Computed values

According to HSE06, MgMn2As2 [P-3m1] has a theoretical E_g^dir of 1.84 eV.
According to HSE06, K₂Ge₃O₇ [#15] has a theoretical E_g^dir of 4.81 eV.
According to HSE06, K2NaBa2Bi3 [I-42m] has a theoretical E_g^dir of 0.06 eV.
According to r2SCAN+rVV10, GaGeSe [P-3m1] has a theoretical E_g^dir of 0.73 eV.
At the HSE06 level, Cd2GeO4 [I4/mmm] shows a theoretical E_g^dir of 3.09 eV, a mass per unit volume of 7.51 g/cc and an energy relative to the most stable decomposition products of 252 meV/atom. As measured, Cd2GeO4 (olivine, Pnma) has a density of 6.4 g/cm³ (direct density measurement).